Calculated properties

Formula  Symmetry  Case  Theory  Remark  Result
InAl$_{5}$P$_{2}$As$_{4}$  P3m1  neutral In vacancy, 48-atom supercell, referenced to the pure elements  SevenNet-l3i5+D3(BJ) (machine-learned potential)  -  formation energy E$_{f}$ 0.80 eV
CdPSe$_{2}$S  C2/m  2D sheet, thickness of 2 layers  DFT-LDA  -  effective mass of electrons 0.17 m₀
ordered Ga$_{0.125}$Al$_{0.875}$N  Amm2  -  r²SCAN  -  length of lattice vector a 3.295 angstrom; cell parameter along the b axis 8.412 angstrom; length of lattice vector c 11.41 angstrom
ScCoC$_{2}$  P4/nmm  -  DFT-LDA  -  electronic density of states near the Fermi level (within about 0.2 eV) 0.181 states/eV per atom
ordered Hg$_{0.25}$Zn$_{0.75}$S  P$\bar{4}$3m  Cd incorporated on the Hg sublattice, 1 out of 4  r²SCAN  -  ΔE$_{sub}$ -1.20 eV
K$_{2}$Sn$_{3}$Te$_{5}$  C2/m  (100) slab, 20.4 Å thick layer  r²SCAN  -  CBM depth below vacuum 3.66 eV
Ca$_{6}$MgGa  C2/m  Zn incorporated on the Ga sublattice, 1 out of 4  r²SCAN  -  ΔE$_{sub}$ 0.71 eV
La$_{3}$GeN  C2/m  neutral La vacancy (13-fold site), 30-atom supercell  r2SCAN+SOC  -  electronic density of states near the Fermi level (within about 0.4 eV) 0.618 states/eV per atom
A15 V$_{3}$Pd  Pm$\bar{3}$n  As incorporated on the vanadium sublattice, 1 out of 24  HSE12s  -  electronic density of states near the Fermi level (within about 0.4 eV) 0.737 states/eV per atom
NbNiSi$_{2}$  P4/nmm  (100) slab, 5.3 Å thick layer  HSE  doubtful: it includes the strain energy of another functional's geometry  surface energy per unit area 2.60 J/m²
SrAg$_{5}$Al$_{7}$  Cm  -  HSE  -  electronic density of states near the Fermi level (within about 0.4 eV) 0.218 states/eV per atom
CaZrO$_{3}$  R$\bar{3}$  N incorporated on the O sublattice, 1 out of 18  r2SCAN+D3(BJ)  -  total spin magnetic moment of the cell 1 Bohr magnetons; maximum atom-resolved spin moment 0.707 Bohr magnetons
CoNiCu2  P-6m2  -  HSE  doubtful: the cells may be in different spin or electronic states, so their differences needn't come from the stated change  electronic density of states near the Fermi level (within about 0.2 eV) 0.314 states/eV per atom; spin polarisation of the electronic states near the Fermi level -31.61 %; maximum atom-resolved spin moment 2.056 Bohr magnetons
BaGdO3  R-3c  -  GGA-PBEsol  -  electronic density of states near the Fermi level (within about 0.4 eV) 0.449 states/eV per atom; spin polarisation of the electronic states near the Fermi level 87.81 %; maximum atom-resolved spin moment 6.537 Bohr magnetons
YRu$_{2}$Ga$_{2}$B  P4/mmm  neutral Ru antisite on the Ga site, 24-atom supercell  GGA-PBEsol  -  electronic density of states near the Fermi level (within about 0.4 eV) 0.491 states/eV per atom
Hf3S4Se2  -  Y substituting for Hf in a sheet, 1 in 12  PET-OMat-S (machine-learned potential)  -  ΔE$_{sub}$ -0.19 eV
ordered Cd$_{0.5}$Hg$_{0.5}$Te  P3m1  neutral Cd antisite on the Te site (site 6 of 6), 36-atom supercell  GGA-PBEsol  -  calculated E$_{gap}$ (HOMO-LUMO) 0.000 eV; calculated widest DOS gap near the Fermi level E$_{F}$ 0.276 eV
Rh$_{3}$NiGa$_{2}$  P$\bar{3}$m1  (11$\bar{2}$0) slab, 4.2 Å thick layer  r2SCAN+rVV10  -  work function φ 4.90 eV
TaW2CN2  P3m1  neutral W vacancy (next to 6 N), 24-atom cell, from the pure elements  WC  doubtful: it includes the strain energy of another functional's geometry  formation energy E$_{f}$ 0.69 eV
MoNi2Zn  P4/mmm  (110) surface, 11.1 Å film  HSE  -  calculated band-gap energy 0.00 eV
KNaTl$_{2}$O$_{2}$  Cm  (010) slab, 7.1 Å thick layer  r2SCAN+D3(BJ)-ATM  -  CBM depth below vacuum 2.13 eV
BeCd$_{2}$HgTe$_{4}$  Pmm2  neutral Hg antisite on the Te site (next to 2 Cd and 2 Hg), 32-atom supercell  PBEsol+D3(BJ)  -  calculated widest DOS gap near the Fermi level E$_{F}$ 0.650 eV; calculated E$_{gap}$ (HOMO-LUMO) 0.650 eV
AuCrTe$_{2}$  R$\bar{3}$m  (10$\bar{1}$0) slab, 3.4 Å thick layer  GGA-PBEsol  -  work function φ 5.01 eV
RhPd14Ag  Amm2  neutral Ag-on-Pd antisite (site 3 of 7), 48-atom cell  r2SCAN+D3(BJ)  -  electronic density of states near the Fermi level (within about 0.4 eV) 1.243 states/eV per atom; spin polarisation of the electronic states near the Fermi level -34.34 %; total spin magnetic moment of the cell 19.39 Bohr magnetons; maximum atom-resolved spin moment 1.360 Bohr magnetons